Formula; Space group; System; Theory; Result
Ba₃Ta₆Si₄O₂₆; P-62m; at T = 600 K; DFT (r2SCAN); median heat-carrier speed 2.5 km/s
Co4B6O13; I-43m; at 600 K; r2SCAN+U; median heat-carrier speed 4.4 km/s
SrGaH₅; Pnma; at T = 300 K; DFT (r2SCAN); "median speed of heat-carrying phonons along the lowest-κ direction 1.3 km/s; median lifetime of heat-carrying phonons along the direction of lowest thermal conductivity 5.4 ps"
KZnB₃O₆; P-1; at T = 300 K; DFT (r2SCAN); median speed of the phonons responsible for heat conduction along the easiest heat-flow direction 2.4 km/s
Na₃WO₄Cl; P4/nmm; at T = 300 K; DFT (r2SCAN); median heat-carrier speed 1.8 km/s
TeS; P1; at 300 K; r2SCAN+rVV10; median speed of heat-carrying phonons along the lowest-κ direction 0.89 km/s
SrCoN₃; C2/m; at T = 300 K; DFT (r2SCAN); "median speed of the phonons responsible for heat conduction along the easiest heat-flow direction 2.0 km/s; τ_median of heat carriers along the axis of largest κ 6.5 ps"
Sr₂BN₂Br; R-3m; at T = 300 K; DFT (r2SCAN); "median speed of heat-carrying phonons along the lowest-κ direction 1.5 km/s; median lifetime of heat-carrying phonons along the direction of lowest thermal conductivity 15 ps"